Computed values

compound  space group  case  theory  result
BiCsO2  R-3  (3-1-21) surface  r2SCAN+rVV10  surface formation energy 0.23 J/m2
Zr4N5H  I4  -  DFT-r2SCAN  formation energy from the elements -1.65 eV/atom
GaFeCo2  Fm-3m  -  DFT-r2SCAN  density 8.86 g/cm³; cohesive energy of the solid 4.49 eV/atom; N(EF) 0.342 per eV per atom
In2Hf2N  P-6m2  -  DFT-r2SCAN  density 10.63 g/cm³; cohesive energy of the solid 5.35 eV/atom; N(EF) 0.339 per eV per atom
Be3TeSe2  P3m1  (01-13) surface  r2SCAN+rVV10  surface formation energy 0.71 J/m2
Fe3Pd13  Amm2  -  DFT-r2SCAN  magnetic moment per atom 0.90 μ_B/atom
GaAcO3  R-3c  element: O, temperature: 1200, vacancies: 2  PET-MAD corrected by r2SCAN+U, by classical dynamics  log10 O self-diffusivity (or upper limit) in MD simulations with a DFT-corrected force field at T = 1200 K and 2% O-site vacancy concentration -6.74 cm²/s; base-10 logarithm of the partial ionic conductivity of oxygen at 1200 K with 2% of O sites unoccupied (value or upper bound) -1.26 log₁₀ of S/cm
Ba15Sr8EuAs16  P1  -  r2SCANh  largest atom-resolved magnetic moment 6.92 μB; magnetic polarization J 0.05 T
SrMgIr  P4/nmm  -  r2SCAN+rVV10  density 7.32 g/cm³; energy relative to competing phases 66 meV per atom; cohesive energy of the solid 4.01 eV/atom; N(EF) 0.57 per eV per atom
SnNiSm  Pnma  (101) surface, treated as non-magnetic  DFT-r2SCAN  workfunction 3.01 eV
Sc6Hf2N7  Fm-3m  -  DFT-r2SCAN  bulk elastic modulus 209 GPa
double half-Heusler Ti2FeNiSb2  I-42d  -  DFT-r2SCAN  magnetic moment per atom 0.00 μ_B/atom